galena (PbS), tin dopant on a lead site (Sn_{Pb}), 1 in every 16 substituted
functional: SevenNet-l3i5 (machine-learned potential)
substitution energy: 0.3 eV

Mo2S2SeTe (P3m1), antimony dopant on a molybdenum site (Sb_{Mo}) (site 4 of 4), 1 in every 12 substituted
functional: rVV10
substitution energy: 3.6 eV

ZrOsP (P31m), selenium dopant on a phosphorus site (Se_{P}) (next to 6 Os and 3 Zr), 1 in every 9 substituted
functional: MACE-MPA-0 (machine-learned potential)
substitution energy: 1.8 eV

ordered Cd0.5Zn0.5Te (P3m1), bismuth dopant on a cadmium site (Bi_{Cd}) (site 1 of 3), 1 in every 9 substituted
functional: LDA
remark: doubtful: it includes the strain energy of another functional's geometry
substitution energy: 2.1 eV

SnSi5C6 (P3m1), phosphorus dopant on a carbon site (P_{C}) (site 6 of 6), 1 in every 24 substituted
functional: r²SCAN+D3(BJ)
remark: doubtful: it includes the strain energy of another functional's geometry
substitution energy: 3.4 eV

Ga4Al2P5N (C2), Si substituting for Al, 1 in 6
functional: PET-OMAD-S (machine-learned potential)
substitution energy: 0.7 eV

ZrGe3Si2N8 (Imm2), tin dopant on a germanium site (Sn_{Ge}) (6-fold site), 1 in every 6 substituted
functional: PBEsol
remark: doubtful: it includes the strain energy of another functional's geometry
substitution energy: 1.0 eV

ordered ZnTe0.25Se0.75 (P-43m), phosphorus dopant on a tellurium site (P_{Te}), 1 in every 4 substituted
functional: PBE+D3
remark: doubtful: it includes the strain energy of another functional's geometry
substitution energy: 0.9 eV